Q: What does PET-OMAD-S (machine-learned potential) give for intermetallic Mg2Pd3Sn (C2/m, no. 12)?
A: The C44 is 30.41 GPa, the Poisson's ratio (Voigt–Reuss–Hill average) is 0.353, the polycrystalline longitudinal sound velocity is 4.363 km s⁻¹, the S-wave velocity of the polycrystalline material is 2.077 km s⁻¹ and the Debye temperature derived from elastic moduli is 275.4 K.